According to PBE0-D3(BJ)//ωB97X-D3(BJ), the gas-phase dissociative electron attachment e⁻ + WPhF5 → WF5⁻ + Ph (remark: not checked against measurements) has a thermochemical reaction threshold ΔE(0 K) of 0.22 eV.
According to CCSD(T)//ωB97X-D3(BJ), dissociative electron attachment to gas-phase CF3COF yielding CF2CFO⁻ + F (parent molecule: trifluoroacetyl fluoride) (remark: not checked against measurements) has a thermochemical reaction threshold ΔE(0 K) of 2.91 eV.
At the CCSD(T)//ωB97X-D3(BJ) level, the loss of O⁻ from SOBr2 on gas-phase electron attachment to leave neutral SBr2 (remark: not checked against measurements) shows a thermochemical reaction threshold ΔE(0 K) of 2.74 eV.
According to CCSD(T)//ωB97X-D3(BJ), the gas-phase dissociative ionization e⁻ + Ta(O)Me2 → Ta(O)Me⁺ + CH3 + 2 e⁻ (remark: not checked against measurements) has a thermochemical reaction threshold ΔE(0 K) of 10.60 eV.
According to CCSD(T)//ωB97X-D3(BJ), the gas-phase dissociative electron attachment e⁻ + Al(nPr)Cl → AlCl + nPr⁻ (remark: not checked against measurements) has a thermochemical reaction threshold ΔE(0 K) of 1.27 eV.
At the r²SCAN-D4//ωB97X-D3(BJ) level, the loss of Br⁻ from RhOBr2 on gas-phase electron attachment to leave neutral RhOBr (remark: not checked against measurements) shows a thermochemical reaction threshold ΔE(0 K) of -0.54 eV.
At the ωB97M-V//ωB97X-D3(BJ) level, the gas-phase dissociative electron attachment e⁻ + SiF(OSiH3) → SiF + SiH3O⁻ (remark: not checked against measurements) shows a thermochemical reaction threshold ΔE(0 K) of 2.55 eV.
At the PBE0-D3(BJ)//ωB97X-D3(BJ) level, the gas-phase dissociative electron attachment e⁻ + MoMeCl2 → MoCl2⁻ + CH3 (remark: not checked against measurements) shows a thermochemical reaction threshold ΔE(0 K) of 0.07 eV.
According to PBE0-D3(BJ)//ωB97X-D3(BJ), the gas-phase dissociative ionization e⁻ + Ru(CO)(PMe3) → Ru(CO) + PMe3⁺ + 2 e⁻ (remark: not checked against measurements; a ground state's spin is unsure) has a thermochemical reaction threshold ΔE(0 K) of 9.37 eV.
At the ωB97M-V//ωB97X-D3(BJ) level, the gas-phase dissociative electron attachment e⁻ + Zn(CH2Ph)Cl → Zn(CH2Ph) + Cl⁻ (remark: not checked against measurements) shows a thermochemical reaction threshold ΔE(0 K) of 1.00 eV.
At the CCSD(T)//ωB97X-D3(BJ) level, the gas-phase electron-impact dissociative ionization ScI + e⁻ → I⁺ + Sc + 2e⁻ (remark: not checked against measurements; includes a large, rough spin-orbit shift; a ground state's spin is unsure) shows a thermochemical reaction threshold ΔE(0 K) of 13.11 eV.
At the r²SCAN-D4//ωB97X-D3(BJ) level, the gas-phase dissociative ionization e⁻ + SiMe3Et → SiMe2Et⁺ + CH3 + 2 e⁻ (remark: not checked against measurements) shows a thermochemical reaction threshold ΔE(0 K) of 9.83 eV.